DFT results

Compound; Space group; Method; Imaginary part of the interband dielectric function at 3 eV; Imaginary part of the interband dielectric function at 5 eV
MgZn4Ge; #216; r2SCAN meta-GGA; 11; 2.0